Calculations on glide by [001] on the (100) slip plane of cubic NiAl (nickel monoaluminide) [Pm-3m] with LDA on r2SCAN geometries (remark: not checked against measurements) yield a unstable stacking fault energy (relaxed only along the normal) of 1561 mJ/m².